Calculated properties

Task: estimate the HISS result for P$_{\mathrm{S}}$ (site 2 of 3) in TaSnS$_3$Se (space group P3m1) (1 out of 12).
Answer: density of states within about 0.4 eV of the Fermi level 0.302 states/eV per atom

Task: estimate the r2SCAN+D3(BJ)+SOC result for a neutral N vacancy (site 4 of 5) in Hf8CN7 (space group P2/m) (32-atom cell).
Answer: density of states within about 0.4 eV of the Fermi level 0.241 states/eV per atom

Q: What does r2SCAN give for La$_4$AsTe$_3$ (space group Cmmm)?
A: The density of states within about 0.4 eV of the Fermi level is 0.534 states/eV per atom.

Q: What does r2SCAN give for Al$_{\mathrm{Ge}}$ (site 5 of 8) in Sn$_3$Ge$_8$Si$_3$ (space group Cm) (1 out of 16)?
A: The density of states within about 0.4 eV of the Fermi level is 0.124 states/eV per atom.

Task: estimate the r2SCAN result for Ge$_{\mathrm{Ga}}$ (site 1 of 3) in La$_2$Rh$_3$PdGa$_4$ (space group C222) (1 out of 12).
Answer: density of states within about 0.4 eV of the Fermi level 0.597 states/eV per atom

Q: What does AM05 give for N$_{\mathrm{i}}$[0] in Ta$_2$Nb$_2$VN$_5$ (space group P$\bar{6}$m2) (40 atoms/cell)?
A: The density of states within about 0.4 eV of the Fermi level is 0.176 states/eV per atom.

Q: What does r2SCAN+SOC give for ZrAuIn (space group P6$_3$mc)?
A: The density of states within about 0.4 eV of the Fermi level is 0.299 states/eV per atom.

Task: estimate the HSE06+D3(BJ) result for ordered SnS$_{1.5}$Te$_{0.5}$ (space group P3m1).
Answer: density of states within about 0.4 eV of the Fermi level 0.146 states/eV per atom

Task: estimate the r2SCAN+SOC result for V$_{\mathrm{In}}$[0] in Pd$_5$In (space group R32) (24 atoms/cell).
Answer: density of states within about 0.4 eV of the Fermi level 1.277 states/eV per atom

Task: estimate the r2SCAN+D3(BJ) result for Al$_{\mathrm{Ge}}$ (next to 2 Ge, 7 Si, 3 Ti and 2 Zr) in ordered Zr$_{0.25}$Ti$_{0.75}$Ge$_{0.75}$Si$_{1.25}$ (space group P2) (1 out of 9).
Answer: density of states within about 0.4 eV of the Fermi level 0.366 states/eV per atom

Task: estimate the GAM result for VRh5 (space group Amm2).
Answer: density of states within about 0.4 eV of the Fermi level 1.222 states/eV per atom

Task: estimate the r2SCAN+SOC result for Ga$_{\mathrm{Zn}}$ in RhPt$_3$Zn$_4$ (space group P4/mmm) (1 out of 16) (remark: doubtful: the cells may differ in a second way, such as a distortion that only some of them made, so their differences needn't come from the stated change).
Answer: density of states within about 0.4 eV of the Fermi level 0.260 states/eV per atom

Task: estimate the HSE06 result for Sb$_{\mathrm{Ge}}$ (9-fold site) in Sr$_5$Ge$_3$ (space group I4/mcm) (1 out of 12).
Answer: density of states within about 0.4 eV of the Fermi level 0.212 states/eV per atom

Q: What does HSE06 give for S$_{\mathrm{Se}}$ (site 2 of 2) in ordered Sn$_3$SbTe$_{0.5}$Se$_{1.5}$ (space group P$\bar{1}$) (1 out of 9) (remark: doubtful: the cells may differ in a second way, such as a distortion that only some of them made, so their differences needn't come from the stated change)?
A: The density of states within about 0.4 eV of the Fermi level is 0.314 states/eV per atom.

Task: estimate the HSE06 result for Mg$_{\mathrm{Al}}$[0] (site 1 of 3) in Mg$_5$Al$_9$ (space group R$\bar{3}$m) (56 atoms/cell).
Answer: density of states within about 0.4 eV of the Fermi level 0.363 states/eV per atom

Task: estimate the PBEsol result for Pd3Cu2In (space group Cmmm).
Answer: density of states within about 0.4 eV of the Fermi level 0.294 states/eV per atom, shear modulus (Hill average) 53.42 GPa, Young's modulus (Hill average) 145.0 GPa, Poisson's ratio (Hill average) 0.357, longitudinal speed of sound in a polycrystal 4.701 km/s and transverse speed of sound in a polycrystal 2.216 km/s